{"compound": "Al4NAs3", "space_group": "Amm2", "system": "at 6 GPa", "method": "PET-MAD-S 1.6 (machine-learned potential)", "volume [Å³ per atom]": 18.0}